First-principles data

A surface Ir atom (bonded to 9 Ir, and to F of the adsorbate; 1.3 Å below the adsorbate-free surface's top heavy atom) beside intact adsorbed SiMe3F on p(2×2)-O/Ir(111) (0.25 ML, fcc hollow) (surface concentration Γ = 0.98 nm⁻²) was studied in RPBE ΔSCF on r2SCAN+rVV10 geometries (remark: its lab check passed, but had no case like this), where its BE(Ir 4f7/2) relative to the Fermi edge with single-line experimental calibration equals 60.26 eV and its Ir 4f7/2 relative binding energy (substrate line set to zero) equals -0.54 eV.